1. Ac2Au3Zn (Fmmm, orthorhombic): r²SCAN volume per atom 26 Å3/atom